Computed values

HSE06 ΔSCF on r2SCAN+rVV10 geometries predicts that an F atom (in C4HF6; bonded to C; F-C 1.36 Å; one of 3 alike) of reacted hexafluorobutadiene (turned into C4HF6 (with H from the slab, on Hf and O)) on hydroxylated monoclinic HfO2(001) surface (7.6 bridging OH/nm²) (coverage 0.95 × 10¹⁴ cm⁻²) (remark: not checked against measurements; other products may be lower) has a F 1s BE shift from the 6-atom average of F bonded to C in gas-phase C4F6 of -1.70 eV.
r2SCAN ΔSCF on r2SCAN+rVV10 geometries gives an F atom (bonded to Ti of the surface) of reacted TaF5 (split into F4Ta (on Si and Ti) and F (on Ti)) on clean C54-TiSi2(001) slab (coverage 0.64 × 10¹⁴ cm⁻²) (remark: not checked against measurements; the thin slab distorts; the surface is metastable, as it has a lower form; other products may be lower) a ΔE_B(F 1s) + Φ(adsorbate-free surface), relative to the average over 5 F bonded to Ta in gaseous TaF5 of -5.69 eV, an initial-state part of the F 1s shift (relative to F bonded to Ta in gaseous TaF5, a mean over 5 such atoms, after adding the adsorbate-free surface's work function) of -2.51 eV and a final-state (screening) part of the F 1s shift (relative to F bonded to Ta in gaseous TaF5, a mean over 5 such atoms, after adding the adsorbate-free surface's work function) of -3.18 eV.
HSE06 ΔSCF on r2SCAN geometries gives F_O–Li_Be in wurtzite BeO in P63mc (charge 0, atom: F with 3 Be at 1.74 to 1.78 Å and 1 Li at 1.85 Å, part of the defect) (remark: such values missed their lab check, which had only other elements) a F 1s BE shift referenced to the fluorine-on-oxygen defect with charge +1 of -0.60 eV.
r2SCAN ΔSCF on r2SCAN+rVV10 geometries gives an F atom (in C5HF6O2; bonded to C; F-C 1.34 Å; one of 3 alike) of reacted hexafluoroacetylacetone (enol) (split into C5HF6O2 (on Ga and N) and H (on N)) on bare GaN(10-10) (coverage 1.01 per nm²) (remark: not checked against measurements; other products may be lower) a core-level F 1s binding-energy shift (relative to F bonded to C in gaseous Hhfac, F-C 1.35 Å) of -1.95 eV, an initial-state part of the F 1s shift (relative to F bonded to C in gaseous Hhfac, F-C 1.35 Å) of -0.55 eV and a final-state (screening) part of the F 1s shift (relative to F bonded to C in gaseous Hhfac, F-C 1.35 Å) of -1.40 eV.
r2SCAN ΔSCF on r2SCAN+rVV10 geometries predicts that an F atom (in C5HF6O2; bonded to C; one of 6 alike) of reacted hexafluoroacetylacetone (enol) (split into C5HF6O2 (on Zn) and H (on O)) on fluorinated wurtzite ZnO(10-10), with 11.9 F per nm² (coverage 0.75 per nm²) (remark: not checked against measurements; the surface is metastable, as it has a lower form; other products may be lower) has a ΔE_B(F 1s) vs. F bonded to C in gas-phase Hhfac, mean of 6 alike atoms of -0.51 eV, an initial-state part of the F 1s shift (relative to F bonded to C in gaseous Hhfac, a mean over 6 such atoms) of 0.51 eV and a final-state (screening) part of the F 1s shift (relative to F bonded to C in gaseous Hhfac, a mean over 6 such atoms) of -1.02 eV.
r2SCAN ΔSCF on r2SCAN+rVV10 geometries predicts that an F atom (in F5Mo; bonded to Mo, and to Cu of the surface; F-Mo 2.04 Å, F-surface Cu 2.09 Å; one of 2 alike) of the adsorbed product of the step MoF6 → MoF5* + F* on bare Cu(111) surface (coverage 1.14 × 10¹⁴ cm⁻²) (remark: not checked against measurements; may be in another magnetic state; the product may have lower forms) has a BE(F 1s) + Φ(adsorbate-free surface) − BE(F 1s, F bonded to Mo in MoF6 gas) of -5.58 eV, a F 1s BE shift, initial-state part (adsorbate-free surface WF added, reference: F bonded to Mo in gas-phase MoF6) of -1.92 eV and a F 1s BE shift due to final-state effects, referenced to F bound to Mo in MoF6 vapor (WF of the adsorbate-free surface added to the BE) of -3.66 eV.
r2SCAN ΔSCF on r2SCAN+rVV10 geometries gives an F atom (in C5HF6O2; bonded to C; one of 6 alike) of reacted hexafluoroacetylacetone (enol) (split into C5HF6O2 (on Mo) and H (on O)) on Mo(110)-(2×1)-O (θ = 1/2, 3-fold hollow sites) (coverage 0.89 × 10¹⁴ cm⁻²) (remark: not checked against measurements; other products may be lower) a core-level F 1s binding-energy shift (relative to F bonded to C in gaseous Hhfac, a mean over 6 such atoms, after adding the adsorbate-free surface's work function) of -2.45 eV, an initial-state part of the F 1s shift (relative to F bonded to C in gaseous Hhfac, a mean over 6 such atoms, after adding the adsorbate-free surface's work function) of -0.14 eV and a final-state (screening) part of the F 1s shift (relative to F bonded to C in gaseous Hhfac, a mean over 6 such atoms, after adding the adsorbate-free surface's work function) of -2.31 eV.
r2SCAN ΔSCF gives F_O–Si_Y in cubic Y2O3 in Ia-3 (charge 0, on the Y site with 6 O at 2.25 to 2.33 Å, atom: F with 3 Y at 2.25 to 2.38 Å and 2 O at 2.82 to 2.83 Å, part of the defect) (remark: such values missed their lab check, which had only other elements) a F 1s BE shift referenced to the fluorine-on-oxygen defect with charge +1 of -0.99 eV, an initial-state F 1s binding-energy shift with respect to the F_O defect with charge +1 of -1.06 eV and a F 1s XPS shift due to final-state effects (referenced to fluorine substituting for oxygen in the +1 charge state) of 0.07 eV.
PBEsol ΔSCF on r2SCAN+rVV10 geometries gives an F atom (bonded to C, and to Al of the surface; one of 2 alike) of intact adsorbed hexafluoroacetylacetone (enol) on bare α-Al2O3 (0001) substrate (coverage 0.73 × 10¹⁴ cm⁻²) (remark: not checked against measurements; at best metastable, as a reacted form is lower; a bond of the surface opens) a core-level F 1s binding-energy shift (relative to F bonded to C in gaseous Hhfac, a weighted mean over 4 such atoms) of -0.76 eV.
r2SCAN ΔSCF on r2SCAN+rVV10 geometries gives an F atom (bonded to Zr of the surface) of reacted hexafluorobutadiene (split into C4F4 (on O and Zr) and 2 × F (on Zr)) on bare (-111) surface of monoclinic ZrO2 (coverage 0.75 × 10¹⁴ cm⁻²) (remark: not checked against measurements; other products may be lower) a gas-phase-referenced F 1s CLS (C4F6, F bonded to C, F–C 1.31 Å) of -6.00 eV, an initial-state part of the F 1s shift (relative to F bonded to C in gaseous C4F6, F-C 1.31 Å) of -3.90 eV and a final-state (screening) part of the F 1s shift (relative to F bonded to C in gaseous C4F6, F-C 1.31 Å) of -2.10 eV.
RPBE ΔSCF on r2SCAN+rVV10 geometries gives an F atom (bonded to H, and to W of the surface) of intact adsorbed HF on bare W(110) surface (coverage 0.88 × 10¹⁴ cm⁻²) (remark: not checked against measurements; at best metastable, as a reacted form is lower) a BE(F 1s) + Φ(adsorbate-free surface) − BE(F 1s, F bonded to H in HF gas) of -3.47 eV.
PBEsol ΔSCF on r2SCAN+rVV10 geometries gives an F atom (in F4W; bonded to W; one of 4 alike) of reacted WF6 (split into F4W (on N) and 2 × F (on Si)) on bare β-Si3N4(10-10) (coverage 0.76 per nm²) (remark: not checked against measurements; other products may be lower; less sure, as electrons probably drifted into a level that the hole pulls down) a F 1s binding energy shift relative to F bonded to W in gas-phase WF6 of -2.69 eV.